Simulation summary

the reaction Ti(C6H6)2* → Ti(cyclo[CCHCHCHCHCH])(C6H6)* + H* on Si-terminated C54-TiSi2(111) precovered with 15.4 Si per nm², 1.82 nm² cell
functional: harmonic transition-state theory on r2SCAN+rVV10//rev-vdW-DF2
remark: the same calculation in rev-vdW-DF2 missed its lab check on clean surfaces' barriers; the surface itself rearranges; the layer rearranges into a lower form than its reference; the barrier may be too high, as the path starts above the reactants' lowest state; the layer is metastable; the barrier may be too low, as DFT didn't follow the whole path
log10 of the backward rate constant in s⁻¹ (300 °C, per site at unit coverages): -4.7

wurtzite GaN [P63mc], O on N's site next to interstitial F, in its lowest form at each charge
functional: DD-r2SCAN
remark: not checked against measurements
lowest principal value of the elastic dipole (positive if it expands the crystal) (charge 0): 8.3 eV
middle principal value of the elastic dipole (positive if it expands the crystal) (charge 0): 8.3 eV
highest principal value of the elastic dipole (positive if it expands the crystal) (charge 0): 16.1 eV